compound & case & functional & remark & result \\
\hline
Mo(110) slab with a p(2×1) array of O adatoms in threefold-coordinated hollows (½ monolayer) & surface O atom (bonded to 3 Mo, and to Si of the adsorbate; 0.2 Å above the adsorbate-free surface's top heavy atom) beside reacted SiH2(NEt2)2 (split into C8H21N2Si (on O) and H (on Mo)), coverage 0.55 per nm² & PBEsol ΔSCF on r2SCAN+rVV10 geometries & its lab check passed, but had no case like this; other products may be lower & O 1s binding energy (referenced to the Fermi level, calibrated to one measured line) 531.52 eV \\
(Lu, Ta) co-doped rutile TiO$_{2}$ with 1 Lu and 1 Ta on Ti sites in 16 formula units & lowest arrangement found, stress-free, space group Cm, the ideal rutile cell's axes a ≤ b & r2SCAN+rVV10 & not checked against measurements; the rutile cell can't hold a distortion that may lower it; functionals disagree on how polar it is; the cell is polar, so this may be a frozen ferroelectric's response; undoped rutile TiO2 comes out much too soft; includes local shifts around the defects & ionic contribution to the polarization based on formal charges 5.9 μC/cm² \\
amorphous In-Ga-Zn-O (In:Ga:Zn = 3:1:2) & O atom (bonded to 3 In and 1 Zn; 3.91 Å from the defect) at interstitial H (charge +1; as a hydroxyl; nearest metals In at 2.4 Å, In at 2.4 Å, Ga at 2.4 Å, Zn at 2.6 Å and Zn at 3.2 Å) & r2SCAN & not checked against measurements; a learned potential made the glass; without the cell's charged background, about 0.2 eV higher per unit of positive charge; with the core hole its sign may differ & initial-state ΔBE(O 1s) vs. the O mean in the defect-free film 0.28 eV; initial-state O 1s core-level shift (CLS) from the same atom's binding energy in the pristine structure 0.12 eV \\
CdF2(111) & reaction Cd(CO)* + CO(g) → Cd(CO)2* at a top Cd atom (originally bonded to 7 F), 1.50 nm² cell & rev-vdW-DF2//r2SCAN+rVV10 & not checked against measurements; a state may be metastable & reaction energy of the ligand's uptake 1.71 eV \\